First-principles data

EAM (force field) predicts that AgAl7 (space group P2/m) has a bulk modulus B0 of 87 GPa.
DFT-PBEsol gives BaAg2VS4 (space group I222) a N(E) within ~0.4 eV of EF of 0.331 states/eV per atom, an electron spin polarization in an energy window around EF of 86.63 %, a GH of 12.76 GPa, a Young's modulus E in the Hill approximation of 35.06 GPa, a maximum atom-resolved spin moment of 0.907 μB and a VRH Poisson's ratio of 0.374.
DFT-PBEsol gives Zn2TiO4 (space group Fd-3m) (at the lattice parameters of Zn2HfO4) a calculated band gap of 3.05 eV. Experiment gives unstrained Zn2TiO4 (cubic inverse spinel, Fd-3m) an optical gap of 3.56 eV (direct Tauc plot, phase assigned within multiphase powder, diffuse reflectance Tauc plot).
DFT-PBEsol predicts that Lu2AlInO6 (space group P21/c) has a GH of 80.60 GPa, a Young's modulus E in the Hill approximation of 211.3 GPa, a VRH Poisson's ratio of 0.311, a longitudinal wave speed cL in a polycrystal of 5.796 km s⁻¹ and an isotropic aggregate VS of 3.037 km s⁻¹.
AM05 predicts that InB3Sb2As2 (space group Amm2) has a N(E) within ~0.2 eV of EF of 0.184 states/eV per atom.
r2SCAN+D3(BJ)-ATM predicts that Li2Lu2STe3 (space group C2) has a formation energy per atom of -1.40 eV atom⁻¹.
r2SCAN+rVV10 gives SnMo2S5Se (space group Cm) (-1% biaxial strain in the (001) plane) an energy relative to the unstrained structure of 1.349 meV/atom and a mean in-plane stress (negative in compression) of -1.060 GPa.
DFT-HSE06 predicts that Co4PtNi (space group P6/mmm) (at 12 GPa) has a calculated band gap of 0.00 eV.
DFT-r2SCAN gives VW2MoSi8 (space group P4/mmm) a lattice parameter along the a axis of 3.186 Å, a c lattice constant of 15.60 Å, a calculated density of 7.754 g/cm3 and a nearest-neighbor distance averaged over all atoms of 2.561 Å.
r2SCAN+D3(BJ)-ATM+SOC predicts that Ti3MoAl2C2 (space group P3m1) has an atomic volume of 13.5 Å³ per atom.
DFT-HSE06 predicts that ZnTiIrGa (space group F-43m) has a calculated band gap of 0.73 eV.
PET-OMat-S+D3(BJ) (machine-learned potential) predicts that 3R-WSe2 (space group R3m) has an E − E_2H of 2.35 meV/atom.
DFT-PBEsol gives Cu5In (space group C2/m) a min. optical phonon freq. at Γ (imag. as negative) of 79.20 cm⁻¹.
DFT-r2SCAN predicts that W4GeSi7 (space group P4mm) has a N(E) within ~0.4 eV of EF of 0.111 states/eV per atom.
MACE-MPA-0 (machine-learned potential) gives TiRuIrPt (space group Pmmm) an atomic volume of 14.8 Å³ per atom.
DFT-PBEsol gives MgPt2 (space group P-62m) an e-ph resistivity at 300 K (I ∥ ab) of 6.899 μΩ cm, a phonon resistivity ρph parallel to c at T = 300 K of 11.04 μΩ cm, a λ of 0.197 and an electron mean free path (EMFP) at 300 K of 14.78 nm.